First-principles data

Task: estimate the HISS result for O-vacancy defect near the interface of an amorphous ZrO2 film on amorphous Al2O3 (4.2 Å from interface 2 in a-Al2O3, coordinated by 3 Al) (remark: one site in one model; a metastable level in HSE06; the same calculation in HSE06 missed its lab check).
Answer: transition level above valence band of amorphous ZrO2 (+1/0) 4.13 eV